r2SCAN meta-GGA predicts that Fe2P (#189) has an upper bound on (BH)_max from self-consistent r2SCAN of 247 kJ/m³ and a r²SCAN-calculated μ_0M_s of 1.12 T.